Formula & System & Functional & Remark & Heaped or upright form energy, taken relative to the flat-lying form [eV] \\
\hline
a 6-atom Rh cluster on hydroxylated monoclinic HfO2(-111), with 2.3 terminal OH and 2.3 bridging OH per nm² & unreacted with the surface & rev-vdW-DF2 & the same calculation in r2SCAN+rVV10 missed its lab check & -2.06 \\